First-principles data

According to LAK ΔSCF on r2SCAN geometries, the nearest metal to an H on metal at an O vacancy holding two H (charge 0) in amorphous In-Ga-Zn oxide (In:Ga:Zn = 1:3:2) (remark: not checked against measurements; a learned potential made the glass; some sites aren't minima in HSE06; some sites include a lasting rearrangement of the glass) has a core-level Ga 2p binding-energy shift (relative to its element's mean in the defect-free film, mean over 10 sites where that is Ga) of 0.07 eV, a core-level Ga 2p binding-energy shift (relative to its element's mean in the defect-free film, lowest of 10 sites where that is Ga) of -0.36 eV, a core-level Ga 2p binding-energy shift (relative to its element's mean in the defect-free film, highest of 10 sites where that is Ga) of 0.57 eV and a scatter (1σ) of the core-level Ga 2p binding-energy shift (over 10 sites where that is Ga) of 0.30 eV.
According to r2SCAN-D4/SMD//B3LYP-D4, the aqueous cleavage of the Si-Si bond of SiF3-SiH2PH2 (a cluster model of phosphorus-doped silicon) by F⁻ (3 further explicit waters, etchant at 1 mol/L, associative path) (remark: this method missed its lab check) has a Gibbs energy of the first intermediate relative to the separated reactants (adduct, 25 °C) of -23.9 kJ/mol, a Gibbs energy of the second transition state relative to the separated reactants (Si-O forms, 25 °C) of -6.4 kJ/mol, a Gibbs energy of the second intermediate relative to the separated reactants (adduct, 25 °C) of -9.4 kJ/mol, a Gibbs energy of the third transition state relative to the separated reactants (Si-Si breaks and 2 H transfers, 25 °C) of 37.5 kJ/mol and a Gibbs energy of the product complex relative to the separated reactants (25 °C) of -132.6 kJ/mol.
At the RPBE//rev-vdW-DF2 level, CH3OH* → CH3O* + H* on Ru(0001) at a precoverage of 1.3 COD per nm² (1.59 nm² cell, cod: 1,5-cyclooctadiene) shows an activation barrier from the adsorbed reactant of 0.72 eV and a reverse activation barrier from the separately adsorbed products of 1.11 eV.
According to r2SCAN-D4//ωB97X-D3(BJ), electron-impact ion-pair formation from gas-phase SbCl2(NiPr2) yielding SbCl2⁻ and rearranged NiPr2⁺ (remark: not checked against measurements; a ground state's spin is unsure) has a thermochemical threshold energy at 0 K of 5.17 eV.